Within HSE06, a substitutional Sn impurity at the In site (Sn_{In}) (site 2 of 3) in orthorhombic PtIn5 intermetallic [Fmmm, #69] (substituted fraction x = 1/20) is found to have an electronic DOS in a window of about ±0.4 eV centered on the Fermi energy of 0.229 states/eV per atom. Y2SiSe [P4/mmm] was studied in r2SCAN, where its electronic DOS in a window of about ±0.4 eV centered on the Fermi energy equals 0.217 states/eV per atom. A substitutional In impurity at the Pt site (In_{Pt}) in orthorhombic WPt2 intermetallic [Immm, #71] (dopant: In, 25%) was studied in SCAN+rVV10, where its electronic DOS in a window of about ±0.4 eV centered on the Fermi energy equals 0.570 states/eV per atom. Within PBEsol, Magnéli phase Ti6O11 [P-1] is found to have an electronic DOS in a window of about ±0.4 eV centered on the Fermi energy of 0.520 states/eV per atom, a spin polarisation of the electronic states near the Fermi level of 14.56 % and a highest spin moment of any atom of 0.252 μ_B. Within PBEsol, the neutral As vacancy (V_{As}) in tetragonal Sc3As2Te [I4/mmm, #139] (30 atoms/cell) is found to have an electronic DOS in a window of about ±0.4 eV centered on the Fermi energy of 0.425 states/eV per atom. A substitutional Pt impurity at the Rh site (Pt_{Rh}) in cubic CrRh3 intermetallic [Pm-3m, #221] (dopant: Pt, 16.7%) was studied in LAK, where its electronic DOS in a window of about ±0.4 eV centered on the Fermi energy equals 1.145 states/eV per atom, its spin polarisation of the electronic states near the Fermi level equals 27.98 %, its cell spin magnetic moment equals 3.946 μ_B and its highest spin moment of any atom equals 3.179 μ_B. Within HSE06, a neutral H interstitial (H_{i}) in monoclinic La2ZnGa2 intermetallic [C2/m, #12] (30 atoms/cell) is found to have an electronic DOS in a window of about ±0.4 eV centered on the Fermi energy of 0.424 states/eV per atom. A substitutional Fe impurity at the Cu site (Fe_{Cu}) in orthorhombic La2Cu2O5 (lanthanum copper oxide) [Pbam, #55] (substituted fraction x = 1/8) was studied in HSE06, where its electronic DOS in a window of about ±0.4 eV centered on the Fermi energy equals 0.010 states/eV per atom, its cell spin magnetic moment equals 3 μ_B and its highest spin moment of any atom equals 3.861 μ_B. Within HSE06, the neutral Al vacancy (V_{Al}) (next to 6 Al, 2 Co and 6 Ru) in orthorhombic RuCoAl2 intermetallic [Pmm2, #25] (24 atoms/cell) is found to have an electronic DOS in a window of about ±0.4 eV centered on the Fermi energy of 0.423 states/eV per atom. A neutral O interstitial (O_{i}) in hexagonal V5P3N [P63/mcm, #193] (36 atoms/cell) was studied in HSE12s, where its electronic DOS in a window of about ±0.4 eV centered on the Fermi energy equals 0.576 states/eV per atom. Within BEEF-vdW, a substitutional Bi impurity at the Te site (Bi_{Te}) in trigonal SnMoSe3Te [P3m1, #156] (substituted fraction x = 1/4) is found to have an electronic DOS in a window of about ±0.4 eV centered on the Fermi energy of 0.329 states/eV per atom. Within PBEsol, a neutral Ca self-interstitial (Ca_{i}) in orthorhombic SrCaAuAl intermetallic [Amm2, #38] (24 atoms/cell) is found to have an electronic DOS in a window of about ±0.4 eV centered on the Fermi energy of 0.626 states/eV per atom. L12 CrNi3 [Pm-3m, #221] was studied in optB88-vdW, where its electronic DOS in a window of about ±0.4 eV centered on the Fermi energy equals 1.250 states/eV per atom, its spin polarisation of the electronic states near the Fermi level equals 63.87 % and its highest spin moment of any atom equals 2.136 μ_B. A substitutional Hf impurity at the Sc site (Hf_{Sc}) in cubic CaMgScIn intermetallic [F-43m, #216] (substituted fraction x = 1/8) was studied in PBEsol, where its electronic DOS in a window of about ±0.4 eV centered on the Fermi energy equals 0.699 states/eV per atom. Within PBEsol, tetragonal La3CuN3 (lanthanum copper nitride) [P4/mmm, #123] is found to have an electronic DOS in a window of about ±0.4 eV centered on the Fermi energy of 0.225 states/eV per atom. Within PBEsol, the neutral Pt vacancy (V_{Pt}) (13-fold site) in monoclinic Ba3Pt7B2 (barium platinum boride) [C2/m, #12] (36 atoms/cell) is found to have an electronic DOS in a window of about ±0.4 eV centered on the Fermi energy of 0.305 states/eV per atom. Within r2SCAN+SOC, the neutral Ca vacancy (V_{Ca}) (next to 1 Ca, 3 La and 12 Zn) in trigonal Ca3LaZn8 intermetallic [P3, #143] (36 atoms/cell) is found to have an electronic DOS in a window of about ±0.4 eV centered on the Fermi energy of 0.466 states/eV per atom. The neutral Zn vacancy (V_{Zn}) in hexagonal Pd5Zn intermetallic [P-62m, #189] (36 atoms/cell) was studied in HSE06, where its electronic DOS in a window of about ±0.4 eV centered on the Fermi energy equals 1.012 states/eV per atom. A substitutional Sc impurity at the Ta site (Sc_{Ta}) in tetragonal TaNb4 intermetallic [I4/m, #87] (substituted fraction x = 1/5) was studied in HSE06, where its electronic DOS in a window of about ±0.4 eV centered on the Fermi energy equals 1.109 states/eV per atom. trigonal TiNbWN3 (titanium niobium tungsten nitride) [P3m1, #156] was studied in GAM, where its electronic DOS in a window of about ±0.4 eV centered on the Fermi energy equals 0.286 states/eV per atom. Within optPBE-vdW, a substitutional Ni impurity at the Cu site (Ni_{Cu}) in tetragonal CuCr2O4 [I41/amd, #141] (substituted fraction x = 1/4) (remark: doubtful: the cells may differ in a second way, such as a distortion that only some of them made, so their differences needn't come from the stated change) is found to have an electronic DOS in a window of about ±0.4 eV centered on the Fermi energy of 0.511 states/eV per atom and a spin polarisation of the electronic states near the Fermi level of 98.62 %. Within PBEsol, the neutral Ir vacancy (V_{Ir}) (4-fold site) in orthorhombic Sr2Ir3AgGe4 (strontium iridium silver germanide) [C222, #21] (30 atoms/cell) is found to have an electronic DOS in a window of about ±0.4 eV centered on the Fermi energy of 0.565 states/eV per atom. Within rev-vdW-DF2, the neutral B vacancy (V_{B}) in orthorhombic Nb5B2As [Fmmm, #69] (32 atoms/cell) is found to have an electronic DOS in a window of about ±0.4 eV centered on the Fermi energy of 0.438 states/eV per atom. A substitutional Cu impurity at the Co site (Cu_{Co}) (next to 6 Co and 6 Pd) in rhombohedral Co2Pd3Ni2 intermetallic [R3m, #160] (dopant: Cu, 25%) was studied in TM, where its electronic DOS in a window of about ±0.4 eV centered on the Fermi energy equals 1.103 states/eV per atom, its spin polarisation of the electronic states near the Fermi level equals -58.76 %, its cell spin magnetic moment equals 9.701 μ_B and its highest spin moment of any atom equals 1.977 μ_B. Within HSE06, a substitutional Ni impurity at the Ru site (Ni_{Ru}) in hexagonal Ru2B3 (ruthenium boride) [P63/mmc, #194] (substituted fraction x = 1/16) is found to have an electronic DOS in a window of about ±0.4 eV centered on the Fermi energy of 0.170 states/eV per atom. Within HSE12, the neutral Si vacancy (V_{Si}) (4-fold site) in tetragonal EuRhSi3 (europium rhodium silicide) [I4mm, #107] (25 atoms/cell) is found to have an electronic DOS in a window of about ±0.4 eV centered on the Fermi energy of 0.303 states/eV per atom, a spin polarisation of the electronic states near the Fermi level of 6.23 %, a cell spin magnetic moment of 34.76 μ_B and a highest spin moment of any atom of 6.896 μ_B. A neutral Mn-on-Y antisite in YMn2B2 [I4/mmm] (25-atom cell) was studied in HSEsol, where its electronic DOS in a window of about ±0.4 eV centered on the Fermi energy equals 0.274 states/eV per atom, its spin polarisation of the electronic states near the Fermi level equals -8.57 %, its cell spin magnetic moment equals 29.35 μ_B and its highest spin moment of any atom equals 4.564 μ_B. Within HSE06, Ti substituting for Ta (site 1 of 2) in Ta4AlB10 [P6/mmm] (25% Ti) is found to have an electronic DOS in a window of about ±0.4 eV centered on the Fermi energy of 0.172 states/eV per atom. The neutral Ca vacancy (V_{Ca}) (13-fold site) in monoclinic Ca3Mg4Ge4 (calcium magnesium germanide) [C2/m, #12] (33 atoms/cell) was studied in HSEsol, where its electronic DOS in a window of about ±0.4 eV centered on the Fermi energy equals 0.149 states/eV per atom. W substituting for Zr in ZrSi2 [C2/c] (1 in 10) was studied in r2SCAN+SOC, where its electronic DOS in a window of about ±0.4 eV centered on the Fermi energy equals 0.316 states/eV per atom. Mg3ZnPt6Si2 [R3m] was studied in PBEsol, where its electronic DOS in a window of about ±0.4 eV centered on the Fermi energy equals 0.257 states/eV per atom and its maximum phonon frequency at Γ (simulation cell) equals 480.4 cm-1. Within rVV10, a substitutional Lu impurity at the Y site (Lu_{Y}) in cubic YHfCo4 intermetallic [F-43m, #216] (substituted fraction x = 1/4) is found to have an electronic DOS in a window of about ±0.4 eV centered on the Fermi energy of 1.251 states/eV per atom, a spin polarisation of the electronic states near the Fermi level of -39.56 %, a cell spin magnetic moment of 11.76 μ_B and a highest spin moment of any atom of 0.892 μ_B.